When Rh$_{4}$NiPtAl$_{6}$ [I4/mmm, No. 139] is calculated with r²SCAN, the mean atomic volume is 13.2 Å³ per atom.
We ran PET-OMAD-S (machine-learned potential) on MgHgSi$_{2}$P$_{4}$ [I-4, No. 82] and found that its mean atomic volume is 20.8 Å³ per atom.
We ran LAK on Ti4GaPb [P-6m2] (remark: doubtful: it includes the strain energy of another functional's geometry) and found that its formation energy is -0.13 eV atom⁻¹.
We ran r2SCANh on BaSr$_{3}$I$_{4}$Br$_{4}$ [Pm, No. 6] (remark: doubtful: it includes the strain energy of another functional's geometry) and found that its BaIBr–SrIBr mixing energy (Pnma endmembers as reference) is 3.821 meV/atom.